DFT-LDA predicts that tetragonal BaSrZn2 (P4/mmm, #123) has a calculated band gap of 0.0 eV.

DFT (PBEsol) gives Mg3SSe2 (Immm) (at 2.5 GPa) a volume of 19 Å³ per atom.

mBEEF predicts that tetragonal TiRh2Ga (I4/mmm, #139) has a volume of 14 Å³ per atom.

DFT-LDA gives trigonal Ca2MgSe3 (P-3m1, #164) a volume of 23 Å³ per atom.

WC gives tetragonal Ta2Si (I4/mcm, #140) (-2.4% isotropic strain within the (110) plane) a density of states within about 0.2 eV of the Fermi level of 0.538 states/eV per atom.

DFT (PBEsol) predicts that tetragonal WRu3Ga2 (P4/mmm, #123) has a lattice constant a of 3.006 Å, a lattice constant c of 9.144 Å, a density of 12.59 g/cm³, a mean distance to the nearest neighbour of 2.604 Å and a mean distance from Ga to its 14 nearest neighbours of 2.775 Å.

HSE03 predicts that Rh4Ni (I4/m) (at 2.5 GPa) has a calculated band gap of 0.0 eV.

PET-MAD-S 1.6 (machine-learned potential) predicts that rock-salt TiC (Fm-3m) (remark: without LO-TO splitting) has a highest zone-center phonon of 468 cm⁻¹.

AM05 predicts that cubic LiYNiSi (F-43m, #216) (cell parameters taken from LiYPdSi) (remark: without LO-TO splitting) has a highest zone-center phonon of 377 cm⁻¹.

DFT-LDA predicts that orthorhombic K3NaC4N4 (Fmm2, #42) (remark: doubtful: it includes the strain energy of another functional's geometry) has a formation energy of -0.2 eV per atom.

r2SCAN+rVV10 gives Hf2Ti2Se3S5 (P1) an electron effective mass of 0.62 electron masses.

rSCAN predicts that orthorhombic CdSb2 (Pna2_1, #33) has a volume of 36 Å³ per atom.

SevenNet-l3i5 (machine-learned potential) gives inverse perovskite Sr3SnO a formation energy of -1.5 eV per atom.

HSE06 hybrid DFT gives hexagonal Zn3SeC3 (P-6m2, #187) a lowest optical phonon at the zone centre (negative if imaginary) of -496.4 cm⁻¹.

MACE-MPA-0 (machine-learned potential) predicts that monoclinic CdHg5Se2Te4 (Cm, #8) (at 2 GPa) has a lowest optical phonon at the zone centre (negative if imaginary) of 20.95 cm⁻¹.

HSE06 hybrid DFT predicts that rhombohedral AgErS2 (R-3m, #166) (cell parameters taken from KErS2) (remark: doubtful) has a calculated band gap of 2.3 eV.

GLLB-SC gives B2PSb (R3m) a calculated band gap of 0.6 eV.

DFT (PBEsol) gives MgTi2O5 (Pmmn) a density of 3.458 g/cm³, a mean distance to the nearest neighbour of 1.850 Å, a lattice constant a of 3.356 Å, a lattice constant b of 11.92 Å, a lattice constant c of 4.802 Å and a mean distance from the Mg site to its 8 nearest neighbours of 2.354 Å. Experiment gives MgTi2O5 (Cmcm) a density of 3.66 g/cm³ (theoretical full density).

r2SCAN+rVV10 predicts that FrMnBr3 (P63/mmc) (remark: not the ground state) has a magnetic moment of 1.0 μB per atom.

HSE06 hybrid DFT gives In3AlSbAs3 (Pm) a calculated band gap of 0.5 eV.

DFT-LDA gives Hf3Se2 (I4/mmm) (on the lattice of Hf3Te2) a density of states within about 0.2 eV of the Fermi level of 0.347 states/eV per atom.

HSE06 hybrid DFT predicts that triclinic AuSbS2 (P-1, #2) has a calculated band gap of 1.5 eV.

r2SCAN-L predicts that Co2CuAl (Fm-3m) has a volume of 11 Å³ per atom.

HSE06 hybrid DFT predicts that trigonal MgHg2Zn3S6 (P3m1, #156) (at 1 GPa) has a change in volume of -1.482 %.